First-principles data

formula  symmetry  functional  computed energy gap [eV]
CuBiO2F  Cc  r2SCAN+rVV10  1.12
MoInAuS4  P-1  r2SCAN+rVV10  1.42